First-principles data

| Compound | Space group | Case | Theory | Remark | Result |
|---|---|---|---|---|---|
| Si (silicon) | - | substitutional Zn atom neighboring the vacancy, charge 0, atom: Zn with 6 Si at 2.75 Å, part of the defect | r2SCAN ΔSCF | such values missed their lab check, which had only other elements; one k-point can split like atoms by about 0.3 eV; less sure, as charge may have moved towards the hole | Zn 2p BE shift referenced to the zinc-on-silicon defect with charge -2 1.43 eV; final-state contribution to the Zn 2p core-level shift relative to Zn on the Si site in charge state -2 0.33 eV |
| Ti in place of one Nb atom 4.1 Å below the Si-terminated NbSi2(10-12) surface | - | - | BEEF-vdW on rescaled rev-vdW-DF2 geometries | the same calculation in rev-vdW-DF2 missed its lab check on pure metals | ΔE_sub (Ti from Ti(s), Nb to Nb(s)) 0.10 eV |
| TiCl₄ on rutile TiO₂(110) with a fluorinated surface of 5.2 terminal and 5.2 bridging F per nm² | - | molecular adsorption, coverage 0.87 nm⁻² | rev-vdW-DF2//r2SCAN+rVV10 | not checked against measurements; depends on the slab's thickness; the surface is metastable, as it has a lower form | E_ads (negative for stable adsorption) -0.27 eV |
| amorphous SiO₂ with 4.1 OH per 100 Å² of surface | - | reaction O-H* + MoOCl4 → O-MoOCl3* + HCl at a full inhibitor layer of acetic acid (bound by AcOH + OH* → C2H3O2* + H2O; 3.4 per nm²), slab cell with a surface area of 1.45 nm² | rev-vdW-DF2//r2SCAN+rVV10 | not checked against measurements; an unconfirmed saddle; one patch of a glass that a learned potential made; the slab has a lower form | ΔETS (vs. separated reactants) 1.59 eV; activation barrier from the adsorbed state 2.45 eV; ΔETS = ETS(with inhibitor) − ETS(without inhibitor), best site on each surface 1.88 eV |
| B-tantalum pentoxide | C2/c, monoclinic | O-site C, 2-coordinate 8f site with Ta neighbors at d_mean = 1.92 Å, in the growth limit that most favors the defect, μ_C = 0 eV and μ_O = -3.78 eV taking the pure elements as zero | r2SCAN with HSE06 band edges | an unsure finite-size correction; not checked against measurements | formation energy at the VBM for charge state +6 -13.35 eV; ΔHf (EF = E_VBM + Eg/2) 0.87 eV |
| gaseous HfF2Cl2 | - | name: dichlorodifluorohafnium | binary-encounter-Bethe (BEB) theory on Hartree-Fock orbitals with an ωB97M-V threshold | not checked against measurements; Hartree-Fock's electronic state may differ from DFT's | maximum total electron-impact ionization cross section 10.6 Å²; electron energy at the ionization cross section maximum 86 eV |
| NH₂/NH-terminated amorphous Si₃N₄ (4.3 NH₂/nm², 4.3 NH/nm²) | - | HfI4 adsorbed on a full inhibitor layer of acetylacetone (enol) (bound by Hacac + NH2* → C5H7O2* + NH3; 3.4 per nm²), slab cell with a surface area of 1.16 nm² | transition-state theory on r2SCAN+rVV10 | not checked against measurements; one patch of a glass that a learned potential made; the slab has a lower form; with estimated vibrations | Arrhenius parameter Ea of molecular desorption at 250 °C 1.47 eV; log10 of the pre-exponential for desorption of the adsorbed molecule without reaction, in s⁻¹, at 250 °C 19.8; lg(k_des/s⁻¹), molecular desorption, T = 150 °C 2.2; lg(k_des/s⁻¹), molecular desorption, T = 250 °C 5.6; lg(k_des/s⁻¹), molecular desorption, T = 350 °C 7.9 |
| reaction Ti(N(CH3)2)N* + H* → TiN* + HN(CH3)2* on N/Ti-terminated TiN(100) | - | - | RPBE//rev-vdW-DF2 | this method puts whole depositions too far uphill | reaction energy at infinite separation of the adsorbed species 0.54 eV |